Simulation summary

Crystal  Space group  Method  Result
Rh4 Sc1 Sr1  No. 216  r2SCAN meta-GGA  B0 150 GPa
Ga2 Mn3 O8  No. 12  r2SCAN+U  d ln M/d ln V 0.21; K 114 GPa
Ba2 F2 Sb3 Sr4  No. 139  r2SCAN+rVV10  cell volume per atom 31.7 Å³/atom
Ba2 Ce1 S6 Th1  No. 14  r2SCAN+rVV10  main component Vzz of the EFG tensor at Ba -4.97 ×10²¹ V/m²; EFG asymmetry parameter η at the Ba site 0.15; absolute value of eQV_zz/h at the barium nucleus 28.4 MHz; highest Ba NQR frequency 14.2 MHz; main component Vzz of the EFG tensor at Ce 1.80 ×10²¹ V/m²; EFG asymmetry parameter η at the Ce site 0.91